- ordered SrSe0.5Te0.5 (space group P4/mmm): SG4 volume 33.1 Å³/atom
- SrPbSe2 (space group R-3m): PBEsol bulk modulus 49 GPa